Calculated properties

Calculations on Fe(Co) in L12 CoPt₃ (on 1 of 8 sublattice sites) with HISS yield a density of states within about 0.4 eV of the Fermi energy of 0.436 states/eV per atom, a spin polarization near E_F of 4.04 % and a largest atomic spin magnetic moment of 3.808 μ_B.

Calculations on a neutral Ag-on-Si antisite in SrAgSi [P63/mmc] (24-atom cell) with r2SCAN+rVV10+SOC yield a density of states within about 0.4 eV of the Fermi energy of 0.531 states/eV per atom.

With HSE06, we obtain for hexagonal Sc₄InGaN₂ [#187] a density of states within about 0.4 eV of the Fermi energy of 0.404 states/eV per atom.

With r2SCAN, we obtain for Sn substituting for Pt in L11 PtCu [R-3m] (6.25% Sn) a density of states within about 0.4 eV of the Fermi energy of 0.468 states/eV per atom.

Calculations on Ba(Ca) in orthorhombic Ca₂Cu₃O₅ [#65] (on 1 of 8 sublattice sites) with PBEsol yield a density of states within about 0.4 eV of the Fermi energy of 0.267 states/eV per atom.

Calculations on neutral Ru(Bi) (site 1 of 2) in rhombohedral NaRuBi₂O₆ [#146] (30 atoms per supercell) with r2SCAN yield a density of states within about 0.4 eV of the Fermi energy of 0.517 states/eV per atom.

With HSE06+D3(BJ), we obtain for orthorhombic Ta₂WVS₈ [#44] a density of states within about 0.4 eV of the Fermi energy of 0.397 states/eV per atom.

Calculations on a neutral Hf vacancy (site 1 of 2) in HfTaNbC3 [P4mm] (48-atom cell) with r2SCAN+SOC yield a density of states within about 0.4 eV of the Fermi energy of 0.266 states/eV per atom.

With PBEsol, we obtain for Pb substituting for Zr in Al4Zr2C5 [R-3m] (1 in 6) a density of states within about 0.4 eV of the Fermi energy of 0.184 states/eV per atom.

With r2SCAN, we obtain for Nb2RuPd5 [Pbam] a density of states within about 0.4 eV of the Fermi energy of 0.598 states/eV per atom.

Calculations on Ga(Ge) (6-fold site) in monoclinic U₃Cu₄Ge₄ [#12] (on 1 of 12 sublattice sites) with PBEsol+SOC yield a density of states within about 0.4 eV of the Fermi energy of 1.508 states/eV per atom, a total spin moment m_s of the cell of 17.99 μ_B, a largest atomic spin magnetic moment of 1.845 μ_B and a maximum absolute site-resolved orbital moment m_orb of 2.291 μ_B.

Calculations on Ti(Mo) in bcc Mo (on 1 of 32 sublattice sites) with HSE06 yield a density of states within about 0.4 eV of the Fermi energy of 0.435 states/eV per atom.

Calculations on rhombohedral Ag₄Cu₃Al [#160] with PBEsol yield a density of states within about 0.4 eV of the Fermi energy of 0.285 states/eV per atom.

Calculations on orthorhombic Ca₂MgCoS₄ [#25] with r2SCAN yield a density of states within about 0.4 eV of the Fermi energy of 0.239 states/eV per atom, a spin polarization near E_F of -52.25 % and a largest atomic spin magnetic moment of 2.061 μ_B.

With PBEsol, we obtain for K(Ba) in monoclinic BaW₂O₆ [#12] (on 1 of 4 sublattice sites) a density of states within about 0.4 eV of the Fermi energy of 0.162 states/eV per atom.

Calculations on Sb(Sn) (next to 2 Ge and 2 Sn) in orthorhombic Sn₃SiGe₄ [#25] (on 1 of 12 sublattice sites) with LDA yield a density of states within about 0.4 eV of the Fermi energy of 0.177 states/eV per atom.

Calculations on orthorhombic Rh₃CuAl₄ [#47] with LDA yield a density of states within about 0.4 eV of the Fermi energy of 0.363 states/eV per atom.

With LDA, we obtain for neutral Oᵢ in trigonal CoPdSb₂ [#164] (36 atoms per supercell) a density of states within about 0.4 eV of the Fermi energy of 0.607 states/eV per atom.

With rev-vdW-DF2, we obtain for orthorhombic Ca₄Cu₃Zn [#25] a density of states within about 0.4 eV of the Fermi energy of 0.610 states/eV per atom.

Calculations on tetragonal W₂RuB₂ [#127] with LAK yield a density of states within about 0.4 eV of the Fermi energy of 0.529 states/eV per atom.

With r2SCAN, we obtain for Ba3LaSn2O9 [P-3m1] a density of states within about 0.4 eV of the Fermi energy of 0.692 states/eV per atom.

With optB86b-vdW, we obtain for TiSn3SAsSe6 [Cm] (far pair) a density of states within about 0.4 eV of the Fermi energy of 0.358 states/eV per atom.

With PBEsol, we obtain for neutral V(Ta) (site 1 of 3) in orthorhombic Ta₅WMo₆ [#71] (24 atoms per supercell) a density of states within about 0.4 eV of the Fermi energy of 0.723 states/eV per atom.

With HSE06, we obtain for Bi substituting for Ni in Ni3In [P63/mmc] (1 in 18) (remark: doubtful: the average over energy may be far from the value at the Fermi level itself, and can even change the other way) a density of states within about 0.4 eV of the Fermi energy of 0.327 states/eV per atom.

Calculations on Al(Si) in 1T-SiTe₂ (dopant: Al, 11.1%) with MS0 (remark: doubtful) yield a density of states within about 0.4 eV of the Fermi energy of 0.344 states/eV per atom.

Calculations on Al(Pt) in damiaoite (PtIn₂) (on 1 of 8 sublattice sites) with HSEsol yield a density of states within about 0.4 eV of the Fermi energy of 0.320 states/eV per atom.

Calculations on neutral V(Ti) (14-fold site) in orthorhombic Ti₄N [#65] (30 atoms per supercell) with r2SCAN+rVV10 yield a density of states within about 0.4 eV of the Fermi energy of 0.830 states/eV per atom.

Calculations on tetragonal Zr₄GaSi [#97] with mBEEF yield a density of states within about 0.4 eV of the Fermi energy of 0.822 states/eV per atom.

With LDA, we obtain for rhombohedral Sb [R-3m] (remark: doubtful) a density of states within about 0.4 eV of the Fermi energy of 0.219 states/eV per atom.

Calculations on Co(Ni) (site 1 of 2) in rhombohedral Ni₄ZnO₈ [#166] (on 1 of 8 sublattice sites) with r2SCAN+rVV10 (remark: not the ground state) yield a density of states within about 0.4 eV of the Fermi energy of 0.323 states/eV per atom, a spin polarization near E_F of -19.02 %, a total spin moment m_s of the cell of 4.781 μ_B and a largest atomic spin magnetic moment of 2.723 μ_B.

Calculations on B2 TiCo [#221] with MS-PBEl yield a density of states within about 0.4 eV of the Fermi energy of 0.646 states/eV per atom, a spin polarization near E_F of 57.51 % and a largest atomic spin magnetic moment of 1.300 μ_B.

Calculations on neutral Hᵢ in trigonal Zr₃SeTe₅ [#156] (36 atoms per supercell) with HSE06+D3(BJ) yield a density of states within about 0.4 eV of the Fermi energy of 0.176 states/eV per atom.